According to DD-r2SCAN, the Zn-Y pair (Zn_Al–Y_Al) in α-Al2O3 (lowest formation energy configuration for each q) (remark: the supercell may bias an open shell's anisotropy; not checked against measurements) has an algebraically smallest eigenvalue of P_ij, the elastic dipole tensor, in the 0 charge state (positive if the crystal expands) of 22.3 eV, an intermediate principal elastic dipole component, charge 0 (sign convention: positive = expansive) of 32.6 eV and a maximum eigenvalue of the elastic dipole tensor P_ij for q = 0 (positive = expansive) of 38.1 eV.
At the optB88-vdW//rev-vdW-DF2 level, C* on Al/Ru-terminated RuAl(110) (remark: the same calculation in rev-vdW-DF2 missed its lab check) shows a ΔE_f [CH4(g)/H2(g) reference] of 1.30 eV.
At the PBEsol on r2SCAN geometries level, Ti solute in Mo2C [Pbcn, no. 60] (chemical-potential range limited by precipitation of the pure elements or by vacancies forming spontaneously, without other compounds as competing phases) (remark: not checked against measurements) shows a Q_int (equilibrium, Mo-rich, from the most stable site) of 6.50 eV and a Q_int (equilibrium, C-rich, from the most stable site) of 6.81 eV.
According to RPBE, TiSi2 (Strukturbericht C54), (131) twin boundary, Sn on Ti site (one solute atom per 0.73 nm², Miller indices for the setting with short a, intermediate b and long c) (remark: not checked against measurements) has a min E_seg vs. substitutional solute in bulk TiSi2 (E_seg < 0: segregation favored) of -0.49 eV.
At the rev-vdW-DF2 level, a bilayer of GaSe-type GaInS2 (S-In-Ga-S from the bottom) on GaSe-type GaInS2 (S-Ga-In-S from the bottom) midway between AbbA BccB and AbbA CaaC stacking (stacking notation starts at the bottom, capitals mark anions) (remark: not checked against measurements) shows a ΔE vs. AbbA BccB stacking of 15.02 meV per unit cell and a spacing of the atomic planes bounding the van der Waals gap of 3.110 Å.
According to HISS, C replacing Si near the interface of a SiO2 overlayer on Si3N4 (site in the amorphous SiO2 film, 1.8 Å off interface 2, bonds to 1 nitrogen and 3 oxygen) (remark: one site in one model; shallow levels aren't counted; includes a wider rearrangement of the stack; its depth differs with its charge) has a thermodynamically stable charge state with E_F at the valence band maximum of amorphous Si3N4 of 0.00 e and a thermodynamically stable charge state for E_F at the a-Si3N4 CBM of -2 e.
According to r2SCAN + one-dimensional multiphonon theory with HSE06 coupling, Si on Al's site next to a vacancy of N in wurtzite AlN [P63mc] (net spin 1 μB at charge +1 and 0 μB at charge 0) (remark: other routes probably dominate; depends on where the coupling is taken; such values missed their lab check badly, and real capture can be far faster) has an electron capture cross section by direct multiphonon emission at 300 K for the defect in charge state +1 of 7.6e-18 cm².
At the r2SCAN molecular dynamics level, the recoil ejection of Hf from the surface of hydroxylated m-HfO2(-111) (terminal OH 2.3 nm⁻², bridging OH 2.3 nm⁻²) (kick along the outward normal to the Hf atom, which has 6 Hf-O bonds to the surface and lies 2.28 Å below the highest atom, 1.31 nm² cell at 0 K, one trajectory after a recoil of 22.24 eV, the departing fragment being the kicked atoms with any ligands that hung on them, less any that have broken away) (remark: may be off, as the trajectory didn't conserve energy well) shows a m_sph of the departing fragment at t = 109.3 fs of 0.00 μ_B, a m_sph of the departing fragment at t = 136.3 fs of 0.00 μ_B, a m_sph of the departing fragment at t = 167.8 fs of 0.00 μ_B, a m_sph of the departing fragment at t = 200.17 fs of 0.00 μ_B, a m_sph of the departing fragment at t = 234.15 fs of 0.00 μ_B and a m_sph of the departing fragment at t = 273.15 fs of 0.00 μ_B.
According to rev-vdW-DF2, the β-hydrogen elimination Ru(C2H5)Cp(CO)2* → Ru(C2H4)Cp(CO)2* + H* over Ru(10-15) precovered with 8.9 NH per nm² (lateral cell area: 1.69 nm²) (remark: this method missed its lab check on clean surfaces' barriers; it binds differently on the clean surface) has a ΔE_TS relative to the clean surface (gas-phase reference for both) of 1.45 eV.
At the DD-PBE0 on HSE06 geometries level, the vacancy-N pair (V_P–N_P) in zinc-blende GaP [F-43m, no. 216] (charge 0, spin 1/2, about C1 symmetry, nucleus: Ga with 4 P at 2.36 to 2.37 Å, 3.93 Å from the atom with the most spin) (remark: this charge is never the stable one; the isotropic part lacks core polarization) shows an isotropic hf interaction constant a of ⁶⁹Ga of 80.8 MHz and a b(⁶⁹Ga) (axial hf term, A∥ = a + 2b) of 4.31 MHz.
At the PBE0-D3(BJ)//ωB97X-D3(BJ) level, the gas-phase protolysis YCp3 + N2H4 → Y(NH2NH)Cp2 + CpH (remark: the same calculation in ωB97M-V missed its lab check on activation energies; the saddle lies below the separated products) shows an enthalpy of activation at 298 K (singlet pathway, from separated reactants) of 37.5 kJ/mol.
At the HSE06 hybrid DFT level, a substitutional W impurity at the Sn site (W_Sn) in rutile SnO2 (charge +1, spin 1/2, about D2h symmetry, nucleus: Sn with 6 O at 2.05 to 2.10 Å, 3.22 Å from the atom with the most spin, mean of 2 alike) (remark: sensitive to the k-mesh; the isotropic part lacks core polarization) shows a ¹¹⁹Sn isotropic hyperfine parameter of -1237 MHz and an anisotropic ¹¹⁹Sn hyperfine coupling constant b (A∥ = a + 2b) of -17.3 MHz.